crystal	space group	system	theory	remark	result
Hf2Ag	I4/mmm	+3% biaxial strain in the (001) plane, other dimensions held	CHGNet 0.3.0 (machine-learned potential)	doubtful: it relaxed to a cell whose proportions differ from the given one's by over 8%	lowest optical-branch frequency at the BZ center (negative for an imaginary mode) 57.05 cm⁻¹
InGa₃Se₃S	P3m1	under biaxial strain of -1.2% in the (0001) plane	DFT (LDA)	-	effective mass of electrons 0.11 m0
BAlN2	P-4m2	-	DFT-HSE06	-	calculated electronic band gap 4.40 eV
RhCo2	P-3m1	+2% biaxial strain in the (0001) plane	WC	-	density of states N(E) averaged over approximately EF ± 0.2 eV 1.151 states/eV per atom; spin polarization P close to the Fermi level -6.04 %; maximum site-projected spin moment 1.707 μB
Ni₄SnSi₃	R3	-	DFT-PBE	-	density of states N(E) averaged over approximately EF ± 0.2 eV 0.451 states/eV per atom
MgNi₂O₃	P3̄m1	-	DFT-r2SCAN	-	calculated electronic band gap 1.81 eV
InGa₃Al₂P₆	R3	uniaxially strained by -0.5% along [11̄00]	PET-MAD-S 1.6+D3(BJ) (machine-learned potential)	-	mean atomic volume 20.8 Å3/atom
Bi₂FeAlO₆	P4/mmm	-	DFT-r2SCAN	-	magnetic moment per atom 0.47 μB per atom
Ta2CoCu	P4/mmm	-	EAM (force field)	doubtful: it relaxed to a cell whose proportions differ from the given one's by over 8%	lowest optical-branch frequency at the BZ center (negative for an imaginary mode) 104.1 cm⁻¹
TaSbO₅	Pm	-	MACE-MPA-0 (machine-learned potential)	doubtful	mean atomic volume 14.2 Å3/atom
GeSi₂N₄	Pm	uniaxially strained by -2% along [001]	DFT-PBE	-	cell parameter a 7.819 Å; unit-cell edge length b 2.993 Å; lattice parameter c 7.656 Å; calculated density 3.920 g/cc; average distance from each atom to its closest neighbor 1.758 Å; minimum distance from Si to its nearest neighbors 1.719 Å
CdZn3S2Se2	P3m1	-	DFT-PBE	doubtful	ε(0) 10.8